Simulation summary

Calculations on the band of the Sn-O stretch of OH bonded to Sn (one mode per cell) at the reacting site after the step Sn-O-H* + HfCl4 → Sn-O-HfCl3* + HCl (earlier: SnCl4 binds at O-H and loses Cl as HCl, then H2O replaces the grafted group's Cl with OH, releasing HCl (three times)) on α-cristobalite SiO2(101) with 4.9 single silanols per nm² (1.6 nm² cell) with rev-vdW-DF2 (remark: such values missed their lab check in r2SCAN+rVV10; the product may have lower forms) yield a harmonic vibrational frequency of 566 cm⁻¹.
With r2SCAN+rVV10, we obtain for the band of the antisymmetric N-C stretch of CH3 bonded to N (mixed with the rock of CH3 bonded to N; the higher in wavenumber of 2 such; one mode per cell) at the reacting site after the step SiMe2(NMe2)2 → SiMe2(NMe2)* + NMe2* on bare monoclinic HfO2(-111) (1.3 nm² cell) (remark: such values missed their lab check in r2SCAN+rVV10; the product may have lower forms) a harmonic vibrational frequency of 1159 cm⁻¹.